Computed values

## aqueous [Sn(C₂H₃O₂)₂(OH)₂(H₂O)₂] complex, octahedral, singlet, ligand bound by 2 carboxyl O; ligand, in any protonation state: acetate
ωB97M-V/SMD//B3LYP-D4 with no outer waters results
HOMO level: -10.758 eV
energy of the lowest unoccupied molecular orbital (which may be diffuse): 0.336 eV
solvation energy from a continuum solvent model: -104.6 kJ mol⁻¹
total dipole moment: 5.80 D

## aqueous [Sc(C3H2O4)(OH)(H2O)4], pentagonal bipyramidal, singlet, ligand bound by 2 carboxyl O; ligand, in any protonation state: malonate
ωB97M-V/SMD//B3LYP-D4 with no outer waters results
HOMO level: -9.856 eV
energy of the lowest unoccupied molecular orbital (which may be diffuse): 0.493 eV
solvation energy from a continuum solvent model: -315.2 kJ mol⁻¹
total dipole moment: 26.60 D